We ran HSE on aluminum on a lattice site next to gold on a lattice site in c-Si (charge 0, spin 1, about C3v symmetry, nucleus: Si with 4 Si at 2.35 to 2.36 Å, 5.94 Å from the atom with the most spin, mean of 6 alike) (remark: the ground state is unsure) and found that its net spin on the atom (in its Voronoi cell) is 0.031 electrons, its net s spin on the atom (in its PAW sphere) is 0.002 electrons, its net p spin on the atom (in its PAW sphere) is 0.013 electrons and its net d spin on the atom (in its PAW sphere) is 0.001 electrons.
When a ruthenium interstitial in 4H-SiC (4H polytype, charge +1, spin 1/2, about Cs symmetry, nucleus: C with 4 Si at 1.86 to 1.98 Å and 1 Ru at 2.35 Å, 2.35 Å from the atom with the most spin) is calculated with r²SCAN on HSE06 geometries, the net spin on the atom (in its Voronoi cell) is 0.065 electrons.
We ran PBEsol on HSE06 geometries on vanadium at the hafnium position in monoclinic HfO₂ (charge 0, spin 1/2, about C1 symmetry, nucleus: V with 7 O at 1.84 to 2.34 Å, part of the defect and with the most spin) and found that its net spin on the atom (in its Voronoi cell) is 0.974 electrons.